Simulation summary

gaseous SnF3Cl, name: chlorotrifluorotin by ωB97M-V//ωB97X-D3(BJ) -> Sn 5s share of the extra electron's orbital in the relaxed anion 40 %, Cl 3p share of the extra electron's orbital in the relaxed anion 22 %, F 2p share of the extra electron's orbital in the relaxed anion 18 %, Sn 5p share of the extra electron's orbital in the relaxed anion 14 %, root-mean-square radius of the extra electron's orbital in the relaxed anion 2.0 Å
gaseous SnF3I, name: trifluoroiodotin by ωB97M-V//ωB97X-D3(BJ) -> Sn 5s share of the extra electron's orbital in the relaxed anion 36 %, I 5p share of the extra electron's orbital in the relaxed anion 34 %, F 2p share of the extra electron's orbital in the relaxed anion 16 %, Sn 5p share of the extra electron's orbital in the relaxed anion 10 %, root-mean-square radius of the extra electron's orbital in the relaxed anion 2.3 Å
gaseous Sn(NCO)4, name: tetrakis(isocyanato)tin by ωB97M-V//ωB97X-D3(BJ) -> Sn 5s share of the extra electron's orbital in the relaxed anion 32 %, Sn 5p share of the extra electron's orbital in the relaxed anion 25 %, N 2p share of the extra electron's orbital in the relaxed anion 19 %, O 2p share of the extra electron's orbital in the relaxed anion 10 %, C 2p share of the extra electron's orbital in the relaxed anion 6 %, N 2s share of the extra electron's orbital in the relaxed anion 5 %
gaseous SnOF2, name: difluorooxotin by ωB97M-V//ωB97X-D3(BJ) -> Sn 5s share of the extra electron's orbital in the relaxed anion 42 %, Sn 5p share of the extra electron's orbital in the relaxed anion 25 %, F 2p share of the extra electron's orbital in the relaxed anion 17 %, O 2p share of the extra electron's orbital in the relaxed anion 11 %, share of the extra electron's orbital in the relaxed anion that lies outside the free atoms' occupied shells 5 %, root-mean-square radius of the extra electron's orbital in the relaxed anion 1.8 Å